formula & case & method & remark & core-level Cl 2p3/2 binding-energy shift (relative to Cl bonded to Si in gaseous Si(nPr)Cl3) [eV] \\
\hline
dehydrated amorphous SiO2 with strained, exposed Si sites and 1.4 free OH/nm² & Cl atom (bonded to Si of the surface) of reacted Si(nPr)Cl3 (split into C3H7Cl2Si (on O) and Cl (on Si)), areal coverage of 0.69 per square nanometer & PBEsol ΔSCF on r2SCAN+rVV10 geometries & not checked against measurements; one small patch, and a learned potential made the glass; the surface is metastable, as it has a lower form; other products may be lower & -0.10 \\